Calculations on TiSiO4 (Cmmm) with DFT (LDA) yield a lowest optical phonon at the zone centre (negative if imaginary) of 124.7 cm⁻¹.
With DFT (PBEsol), we obtain for Mg2Na4SeS3 (Fmm2, #42) (+4.5% uniaxial deformation along [010]) a lowest optical phonon at the zone centre (negative if imaginary) of 96.49 cm⁻¹, a mean electronic relative permittivity of 3.631 and a long-wavelength refractive index (mean over directions) of 1.905.